Simulation summary

Crystal & Case & Theory & Remark & Isotropic Al-27 hyperfine coupling constant of the atom with the largest spin density, charge state 0 [MHz] \\
\hline
an O vacancy with added F near the interface of amorphous Al2O3 on amorphous SiO2 & 0.5 Å into the amorphous SiO2 from interface 1 & HSE06 & one site in one model; this method missed its lab check & 447.4 \\
As vacancy near the interface of pseudomorphic In$_{0.5}$Al$_{0.5}$As on In$_{0.5}$Ga$_{0.5}$As(001) & 2.2 Å from interface 1 on the In$_{0.5}$Al$_{0.5}$As side, at a site with 2 Al and 2 In nearest neighbours & HSE06 & one site in one model; this method missed its lab check & 461.3 \\